First-principles data

La2NiO4 [Cmce] by DFT-r2SCAN => calculated density 7.02 g/cm^3, energy above the lowest-energy combination of other phases -5 meV/atom, atomization energy per atom 6.38 eV atom⁻¹; vs lab value: La2NiO4 (Fmmm): density 7.02 g/cm³ (powder, 298 K, from literature cell parameters, X-ray density)
Ag2MnTe2 [Cc] by r2SCANh => calculated density 6.35 g/cm^3
LuScOs2 [Fm-3m] by DFT-r2SCAN => calculated density 14.34 g/cm^3, atomization energy per atom 6.41 eV atom⁻¹, electronic density of states at the Fermi level N(EF) 1.059 per eV per atom
LaRhTe [F-43m] by DFT-PBE => calculated density 7.94 g/cm^3, energy above the lowest-energy combination of other phases -2 meV/atom, atomization energy per atom 5.25 eV atom⁻¹
triclinic Cr3F8 [P-1, triclinic] by r2SCAN+U => calculated density 3.57 g/cm^3, energy above the lowest-energy combination of other phases 20 meV/atom
RbMn2AsS [Pnma] by r2SCAN+rVV10 => calculated density 4.39 g/cm^3, energy above the lowest-energy combination of other phases 124 meV/atom, atomization energy per atom 3.61 eV atom⁻¹
trigonal MnTiSb2 [P-3m1, trigonal] by DFT-r2SCAN => calculated density 6.59 g/cm^3, energy above the lowest-energy combination of other phases -13 meV/atom, atomization energy per atom 3.66 eV atom⁻¹, electronic density of states at the Fermi level N(EF) 0.44 per eV per atom
TlBa2YCu2O7 [P4/mmm] by DFT-r2SCAN => calculated density 7.21 g/cm^3, energy above the lowest-energy combination of other phases -4 meV/atom, atomization energy per atom 4.98 eV atom⁻¹
orthorhombic Sn6AgPd2 [Immm, orthorhombic] by DFT-r2SCAN => calculated density 8.08 g/cm^3, energy above the lowest-energy combination of other phases 51 meV/atom, atomization energy per atom 3.58 eV atom⁻¹, electronic density of states at the Fermi level N(EF) 0.38 per eV per atom
LaRuSi3 [I4mm] by DFT-PBE => calculated density 5.90 g/cm^3, energy above the lowest-energy combination of other phases -17 meV/atom, atomization energy per atom 5.64 eV atom⁻¹, electronic density of states at the Fermi level N(EF) 0.39 per eV per atom
monoclinic ruthenium tetraphosphide by DFT-r2SCAN => calculated density 4.82 g/cm^3, energy above the lowest-energy combination of other phases 17 meV/atom, atomization energy per atom 4.48 eV atom⁻¹; vs lab value: density 4.86 g/cm³ (r (CdP4 type), 298 K, X-ray density)
monoclinic Ni4Mg3O8 [C2/m, monoclinic] by r2SCAN+U => calculated density 5.02 g/cm^3, energy above the lowest-energy combination of other phases -7 meV/atom